## diniobium nitride [P-31m], Al$_\text{Nb}$ defect, rich conditions defined by equilibrium with the elemental solids or by vacancy formation energies falling to zero, other intermetallic or compound phases disregarded
PBEsol on r2SCAN geometries results
remark: not checked against measurements
solution energy (Nb-rich, Al from bulk Al): 1.31 eV
solution energy (N-rich, Al from bulk Al): -0.30 eV

## titanium diboride [P6/mmm], Ni$_\text{Ti}$ defect
DFT-r2SCAN results
remark: not checked against measurements; may not be converged with the cell's size
solution energy (against bulk Ni and bulk Ti): 4.73 eV